Simulation summary

| Formula | Symmetry | Functional | Calculated fundamental gap including spin–orbit effects [eV] |
|---|---|---|---|
| sodium neptunium tin sulfide (Na₃Np₃SnS₈) | #166 | r²SCAN | 0.00 |
| CuMnSb₂Se₅ | #36 | r²SCAN+rVV10 | 0.00 |
| intermetallic Zr₆NiBi₂ | #189 | r²SCAN | 0.00 |
| TaNiAu | C2/m | r²SCAN | 0.00 |
| SbTe₂Y₃ | #164 | HSE06 | 0.00 |
| IrPtZnAl | P4mm | r²SCAN | 0.00 |
| chromium palladium telluride (Cr₂Pd₉Te) | #123 | r²SCAN | 0.00 |
| copper gold germanide (Cu₅Au₂Ge) | #139 | r²SCAN | 0.00 |
| barium platinum antimonide (Ba₂PtSb₂) | #12 | HSE06 | 0.00 |
| Au3BiSb | P-1 | HSE06 | 0.00 |
| intermetallic Pt₄Cu₇ | #1 | r²SCAN | 0.00 |
| intermetallic Rh₃Ir₅ | #123 | r²SCAN | 0.00 |